Simulation summary

Re3B (Cmcm), -2.25% biaxial (001) strain at constant perpendicular cell length by r2SCAN meta-GGA (remark: doubtful) -> energy relative to the unstrained structure 37.80 meV atom⁻¹
ScGe2SbS5, 2D sheet, -2% uniaxial strain along the shortest lattice vector by GGA-PBE -> energy relative to the unstrained structure 0.576 meV atom⁻¹, σ2D (uniaxial, tensile positive) -2.180 N/m
In3GaSe3S (P3m1), +1.5% biaxial strain in the (0001) plane by DFT-LDA -> energy relative to the unstrained structure 3.123 meV atom⁻¹, average in-plane stress (tensile positive) 1.145 GPa
InGaZnO4 (IGZO) (R3m), (0001)-plane biaxial strain: +1.5% by RPBE (remark: doubtful: it includes the strain energy of another functional's geometry) -> energy relative to the unstrained structure -0.479 meV atom⁻¹
ordered In0.75Ga0.25Se (P3m1), under uniaxial strain of +2% in the [11-20] direction, other dimensions fixed by PBE+D3(BJ) -> energy relative to the unstrained structure 2.201 meV atom⁻¹, uniaxial tensile stress (negative in compression) 1.275 GPa
BaSrTi2O6 (BST50) (Cm), -1% uniaxial deformation along [010] by GGA-PBEsol -> energy relative to the unstrained structure 0.934 meV atom⁻¹, uniaxial tensile stress (negative in compression) -2.384 GPa
MgH4ZnO4 (P2/m), +2.4% biaxial (100) strain at constant perpendicular cell length by PBE+D4 -> energy relative to the unstrained structure 5.774 meV atom⁻¹, average in-plane stress (tensile positive) 4.444 GPa
NiBrI (R3m), +3% biaxial (0001) strain at constant perpendicular cell length by MACE-MPA-0+D3(BJ) (machine-learned potential) -> energy relative to the unstrained structure 12.38 meV atom⁻¹, average in-plane stress (tensile positive) 2.360 GPa